DFT results

Compound & Case & Functional & Remark & Result \\
\hline
bare W(110) & trimethylamine adsorbed, 1.13 nm² cell & transition-state theory on rev-vdW-DF2//r2SCAN+rVV10 & this method missed its lab check on desorption & Arrhenius activation energy of molecular desorption (250 °C) 1.12 eV; log10 of the rate constant of molecular desorption in s⁻¹ (150 °C) 3.6; log10 of the rate constant of molecular desorption in s⁻¹ (250 °C) 6.2; log10 of the rate constant of molecular desorption in s⁻¹ (350 °C) 7.9; log10 of the rate constant of molecular desorption in s⁻¹ (450 °C) 9.1 \\
reaction Al(CH3CH(CH2)CH3)2(CH2CHCH2)* → Al(CH3CH(CH2)CH3)(CH2CHCH2)* + CH3CH(CH2)CH3* on Al/Co-terminated CoAl(110) & - & harmonic transition-state theory on optB88-vdW//rev-vdW-DF2 & the same calculation in rev-vdW-DF2 missed its lab check on barriers; a bond is so stretched that an adsorbate may be little more than its pieces; the program warned about an electronic state & log10 of the forward rate constant in s⁻¹ (200 °C) 7.3; log10 of the forward rate constant in s⁻¹ (300 °C) 8.1; log10 of the forward rate constant in s⁻¹ (400 °C) 8.7 \\
V_O-2H complex in a-Ga₂O₃ & mean of the values at the individual sites & HISS + transition-state theory with r2SCAN prefactors & a learned potential made the glass; not checked against measurements & log10 of the lowest-barrier hop's rate per second (charge 0, from two H on metals to H2, at 100 °C) -8.0; log10 of the lowest-barrier hop's rate per second (charge 0, from two H on metals to H2, at 250 °C) -2.0; log10 of the lowest-barrier hop's rate per second (charge 0, from two H on metals to H2, at 400 °C) 1.4 \\
the gas-phase dissociative ionization e⁻ + dmamp → CH2NMe2 + Me2CO⁺ + 2 e⁻ & parent molecule: 1-dimethylamino-2-methyl-2-propoxyl radical & r2SCAN-D4//ωB97X-D3(BJ) & not checked against measurements & thermochemical threshold energy at 0 K 9.19 eV \\
thermal ALD of IrAl on Al/Ir-terminated IrAl(110) using Ir(CH₂CHCH₂)₃, AlCl₃ and H₂ in sequence & doses: 10 Pa for 2 s then 100 Pa for 10 s then 100 Pa for 10 s, with 5 s purges & a mean-field microkinetic model on rev-vdW-DF2 (worse than guessing on published processes) & this model missed its lab check; the model has no sink for the precursor's carbon, so any that stays limits growth; no sign that the precursor is stable; rests on which adsorbates are assumed to crowd each other; the precursor may go on decomposing, so the real window may end far lower; the film may be impure & highest temperature of the ALD window (scanned from 50 to 400 °C) 400 °C \\
SiH(NMe2)3 adsorbed on fluorinated wurtzite ZnO(10-10), with 11.9 F per nm² & 0.75 intact molecules per nm² & r2SCAN+rVV10 & not checked against measurements; the surface is metastable, as it has a lower form; a bond of the surface opens & adsorption energy (negative if bound) -1.60 eV \\
monoclinic HfO₂ & As-for-Hf substitution (As_Hf), net magnetization 0 μB (q = -3), 1 μB (q = -4) & DFT-r2SCAN & one charge is never the lowest (negative U); the same atoms are lower as another defect; a lower electronic state was found; it has rearranged away from the named sites; one charge would lose its carrier to a band; such energies were too low in their lab check & vertical photoionization energy (electron release from charge -4) 2.56 eV \\
In₂O₃ (amorphous) & O atom (bonded to 4 In; 3.56 Å from the defect) at an O vacancy (charge +2; the missing O was bonded to 3 In; nearest metals In at 2.5 Å, In at 2.7 Å, In at 2.8 Å, In at 2.9 Å and In at 3.6 Å) & LAK on r2SCAN geometries & such values missed their lab check; a learned potential made the glass & quadrupole coupling C_Q of ¹⁷O 2.53 MHz \\
Σ5 (110)/(7-10)[001] asymmetric tilt grain boundary in fcc Rh & - & DFT-r2SCAN & - & shortest Rh-Rh distance 2.40 Å \\
SiHMe3 adsorbed on bare AlN(10-10) & coverage 1.08 per nm², reacted: split into SiC2H7 (on Al and N) and CH3 (on Al), 1 Si-C bond opened & ωB97M-V//r2SCAN+rVV10 & not checked against measurements; other products may be lower & reactive adsorption energy from the gas (negative if exothermic) -2.89 eV \\
SnF4(001) & reaction Sn* + 4 F* + 2 Hhfac(g) → Sn vacancy + SnF2(hfac)2(g) + 2 HF(g) at a top Sn atom (originally bonded to 6 F), 1.65 nm² cell & RPBE//r2SCAN+rVV10 & r2SCAN+rVV10 missed its lab check on which materials etch & overall reaction energy per atom removed 1.54 eV \\
initially bare (110)-oriented InP after a surface uptake of 6.1 × 10¹⁴ HF/cm² & removal of one surface atom as PF3(g), 1.47 nm² surface cell & rev-vdW-DF2//r2SCAN+rVV10 & not checked against measurements; an upper bound & removal energy (at the easiest site found, with any ligands taken from the surface) 1.73 eV \\